Computed values

Formula  System  Theory  Ground-state partial charge on Zr from Bader analysis [e]  Bader charge of Zr with the core hole (hole charge included) [e]  Peak-to-peak variation of the initial-state zirconium 3d5/2 shift among like atoms [eV]
pristine monoclinic ZrO₂(1̄11)  surface Zr atom (bonded to 6 O, and to O of the adsorbate; 1.4 Å below the adsorbate-free surface's top heavy atom; one of 2 alike) beside intact adsorbed O3, coverage 0.75 per nm²  r2SCAN on r2SCAN+rVV10 geometries  2.63  2.67  0.25